{"formula": "Si(100)-(2×1)-H with singly H-terminated dimer atoms", "case": "reaction Si-H* + NiCp2 → Si-Ni(C5H5)* + CpH (ligand exchange on a hydrogen-ended surface), lateral cell area of 1.18 nm²", "xc": "HSE06-D3(BJ)//r2SCAN+rVV10", "remark": "not checked against measurements", "adsorption energy prior to reaction, negative for binding [eV]": -0.60, "reaction energy from separated reactants to separated products [eV]": 0.30, "reaction energy excluding product desorption (separated reactants to adsorbed products) [eV]": 0.33}
{"formula": "indium zinc oxide (amorphous, 1 In per 1 Zn)", "case": "O atom (bonded to 2 In and 2 Zn; 3.97 Å from the defect) at interstitial H (charge -1; as a hydroxyl; nearest metals In at 2.6 Å, Zn at 2.6 Å, In at 2.6 Å, In at 2.9 Å and Zn at 2.9 Å)", "xc": "r2SCAN", "remark": "such values missed their lab check; a learned potential made the glass; metals trap two of the electrons, and in HSE06 such forms are almost never as stable as charge +1; includes a lasting rearrangement of the glass", "¹⁷O C_Q [MHz]": 2.26, "electric field gradient asymmetry parameter": 0.56}
{"formula": "CoSi2(111) (bare, Si-Co-Si termination)", "case": "surface Si atom (bonded to 3 Co and 3 Si, and to Cl of the adsorbate; 0.1 Å below the adsorbate-free surface's top heavy atom; one of 3 alike) beside reacted SnCl4 (split into Cl2Sn (on Co and Si) and 2 × Cl (on Co and Si)), adsorbed at an areal density of 0.91/nm²", "xc": "r2SCAN+rVV10", "remark": "other products may be lower", "min. Si-Co bond distance [Å]": 2.18, "longest Si-Co bond distance [Å]": 2.24, "min. Si-Si bond distance [Å]": 2.51, "maximum Si–Si bond length [Å]": 2.60, "Si–Cl bond length to the adsorbate [Å]": 2.24}
{"formula": "bare GaN(10-10)", "case": "reaction ZnEt2 → ZnEt* + Et* (dissociative adsorption), lateral cell size 0.99 nm²", "xc": "r2SCAN+rVV10", "highest occupied orbital energy E_HOMO of the unreacted slab (vacuum level at zero) [eV]": -5.87, "slab ε_LUMO referenced to the vacuum level (before reaction) [eV]": -3.95, "dipole change Δp along the outward normal, adsorbed products vs. surface before the step [e Å]": 0.22}
{"formula": "hexagonal La2O3", "case": "substitutional carbon impurity at the oxygen site (CO), total magnetic moment 1 μB for q = +3 and 2 μB for q = +2, metastable configuration at q = +3", "xc": "HISS", "remark": "one charge is never the lowest (negative U); such values missed their lab check", "vertical optical emission energy, conduction band to defect, charge +3 before capture [eV]": 2.19, "optical ionization energy (vertical) for electron detrapping from charge +2 [eV]": 4.77}
{"formula": "reactant complex of the gas-phase oxidative addition Rh(Me-amd)(CO) + CH3CH2I → Rh(Me-amd)(C2H5)I(CO)", "case": "singlet; Me-amd: N,N'-dimethylacetamidinate", "xc": "r2SCAN-D4//ωB97X-D3(BJ)", "remark": "not checked against measurements", "enthalpy at 298 K with respect to the infinitely separated reactants [kJ mol⁻¹]": -119.6}
{"formula": "α-cristobalite SiO2(101) with 4.9 single silanols per nm²", "case": "C atom (in C5H14InO; bonded to 3 H and C; one of 2 alike) of reacted InMe2(OiPr) (turned into C5H14InO (with H from the slab, on O)), coverage 0.61 per nm²", "xc": "PBEsol ΔSCF on r2SCAN+rVV10 geometries", "remark": "not checked against measurements; other products may be lower", "core-level C 1s binding-energy shift (relative to C bonded to 3 H and C in gaseous InMe2(OiPr), a mean over 2 such atoms) [eV]": 0.62}
{"formula": "hexagonal TaSi2", "sg": "P6_222, No. 180", "case": "substitutional rhenium impurity at the tantalum site (ReTa)", "xc": "optB86b-vdW on r2SCAN geometries", "remark": "not checked against measurements", "defect formation energy of dissolved Re, chemical potentials fixed by bulk Re and bulk Ta [eV]": 0.84}
{"formula": "interstitial Si near the interface of SiO2 on Si3N4", "case": "1.8 Å into the amorphous SiO2 from interface 1, bonded to 1 N + 2 O + 1 Si at charge +2, bonded to 2 O + 2 Si at charge 0", "xc": "HISS", "remark": "one site in one model; includes a wider rearrangement of the stack; the defect moves or rebonds away from this site; not converged with the cell's size; the same calculation in HSE06 missed its lab check", "thermodynamic transition level ε(+2/0) relative to the valence band maximum of amorphous Si3N4 [eV]": 2.13}
{"formula": "bilayer of GaSe-type In2SSe (S-In-In-Se from the bottom) on InSe sliding from AbbA BaaB to AbbA CbbC stacking", "case": "stacking listed bottom to top, anions in uppercase, layers strained to a common in-plane lattice constant", "xc": "rev-vdW-DF2", "remark": "not checked against measurements", "in-plane lattice constant [Å]": 3.995, "change in the vacuum-to-vacuum electric potential difference, top minus bottom [mV]": 18.2, "switchable 2D polarisation (half the magnitude of the change in vertical dipole per unit area) [pC/m]": 0.080}
{"formula": "amorphous In-Ga-Zn oxide (In:Ga:Zn = 3:1:1)", "case": "O atom (bonded to 4 In; 3.99 Å from the defect) at an O vacancy holding one H (charge +1; as H on metal; the missing O was bonded to 2 In and 1 Ga; nearest metals Ga at 1.8 Å, In at 2.1 Å, In at 2.6 Å, In at 3.2 Å and In at 3.7 Å)", "xc": "LAK on r2SCAN geometries", "remark": "such values missed their lab check; a learned potential made the glass", "¹⁷O C_Q [MHz]": 2.82}
{"formula": "amorphous HfSiO4", "case": "reaction Hf-O + HBr → Hf-Br + H-O of one molecule with one Hf-O bond, at one 2.01 Å bond picked for a low transition state, with the attacked Hf bonded to 6 O, and the leaving O to 1 Si and 1 Hf at an angle of 103° to the bond", "xc": "r2SCAN+rVV10", "remark": "this method missed its lab check on reaction energies; a learned potential made the glass; other bonds change too; the search is unsure in glasses with a metal; the molecule falls apart with no barrier; the attacked bond doesn't fully break", "Gibbs free energy of reaction at 25 °C with each gas at 1 bar [eV]": -0.20, "Gibbs free energy of reaction at 400 °C with each gas at 1 bar [eV]": 0.38, "Gibbs free energy of reaction at 900 °C with each gas at 1 bar [eV]": 1.13}
{"formula": "N2H4* → NH2NH* + H* on Ir(211) at an hfac precoverage of 1.6 nm⁻²", "case": "1.82 nm² cell, hfac: hexafluoroacetylacetonate", "xc": "harmonic transition-state theory on rev-vdW-DF2", "remark": "this method missed its lab check on clean surfaces' barriers", "log10 of the forward rate constant in s⁻¹ at 200 °C": 4.0, "log10 of the forward rate constant in s⁻¹ at 300 °C": 5.6, "log10 of the forward rate constant in s⁻¹ at 400 °C": 6.7, "log10 of the backward rate constant in site⁻¹ s⁻¹ at 300 °C and unit coverages": 4.4}
{"formula": "amorphous Ga-Zn oxide (Ga:Zn = 1:1)", "case": "Ga atom (bonded to 5 O; 2.27 Å from the defect) at interstitial H (charge +1; as a hydroxyl; nearest metals Zn at 2.2 Å, Ga at 2.3 Å, Zn at 2.4 Å, Zn at 2.6 Å and Ga at 2.6 Å)", "xc": "r2SCAN", "remark": "not checked against measurements; a learned potential made the glass; without the cell's charged background, about 0.2 eV higher per unit of positive charge; with the core hole its sign may differ", "initial-state Ga 1s binding energy relative to the average for gallium in the defect-free film [eV]": 0.10, "Ga 1s binding energy shift without final-state effects, relative to the same atom in the absence of the defect [eV]": 0.25}
{"formula": "N-on-O substitutional defect near the amorphous Al2O3/amorphous InGaZnO4 heterointerface", "case": "within non-crystalline InGaZnO4, 0.6 Å from interface no. 2", "xc": "r2SCAN", "remark": "one site in one model; the glass itself may hold the carrier; includes a wider rearrangement of the stack; an unsure charge correction; its depth differs with its charge; the same calculation in HSE06 missed its lab check", "thermodynamic transition level ε(+5/+1) relative to the valence band maximum of amorphous InGaZnO4 [eV]": 0.81}
{"formula": "S diffusion along the (10-12)[1-210] symmetric tilt grain boundary in hcp Ru", "xc": "RPBE", "remark": "the same calculation in r2SCAN missed its lab check", "diffusion activation energy along [1-210], including any defect formation [eV]": 1.48, "diffusion activation energy along [10-1-1], including any defect formation [eV]": 3.07, "activation energy difference relative to bulk diffusion, along the easiest direction [eV]": -1.29, "segregation-corrected activation energy difference, Qgb + E_seg − Q_bulk (easiest direction) [eV]": -2.60}